| Crystal | Method | Result |
|---|---|---|
| Cu3Rh/Rh(111) (ε = −2%) | VASP (RPBE) | energy of the most favorable exchange with the second layer 0.24 eV; OH adsorption energy minus the scaling prediction -0.06 eV; ORR overpotential η_ORR 1.25 V; overpotential η of hydrogen evolution 0.19 V |
| Cu(111) (ε = −1.5%, T = 250 °C, p = 200 Pa) | RPBE | energy of the most favorable exchange with the second layer 0.00 eV; Ea(O + H) 1.04 eV |
| Rh/Ru(0001) under +1.5% strain at 170 °C and 100 Pa | VASP (RPBE) | energy of the most favorable exchange with the second layer 0.40 eV; Ea(O + H) 1.26 eV; E_act for OH + H 0.92 eV; base-10 logarithm of the cleaning time in seconds 1.63 |
| Pt/Rh(111) under −2% strain at 25 °C and 1 Pa | RPBE | energy of the most favorable exchange with the second layer 0.46 eV; Ea(O + H) 0.78 eV; E_act for OH + H 0.21 eV |
| Pt3Ru/Rh(111), 250 °C, 100 Pa | RPBE | energy of the most favorable exchange with the second layer -0.40 eV; Ea(O + H) 0.76 eV |
| Ag3Au/Au(111) at +2% strain, 400 °C, 10000 Pa | RPBE | energy of the most favorable exchange with the second layer -0.17 eV; Ea(O + H) 0.62 eV; E_act for OH + H 0.38 eV |
| Os(0001) (ε = +0.5%, T = 230 °C, p = 10000 Pa) | VASP (RPBE) | energy of the most favorable exchange with the second layer 0.00 eV; Ea(O + H) 1.49 eV; E_act for OH + H 0.96 eV; base-10 logarithm of the cleaning time in seconds 1.89 |
| Ni3Ag/Ni(111) at +2% strain, 50 °C | VASP (RPBE) | energy of the most favorable exchange with the second layer 1.04 eV; adsorption energy of CO -1.46 eV; wavenumber of the C–O stretching vibration of CO adsorbed atop 2020 cm⁻¹; CO surface coverage 0.50 ML |